{"compound": "Ag6InAl", "space_group": "R-3", "method": "HSE06 hybrid DFT", "calculated electronic band gap [eV]": 0.00}
{"compound": "magnesium rhodium aluminum silicide Mg3RhAl3Si2", "space_group": "P-62m", "system": "(10-10) surface plane, slab thickness = 5.8 Å", "method": "HSE06 hybrid DFT", "calculated electronic band gap [eV]": 0.00}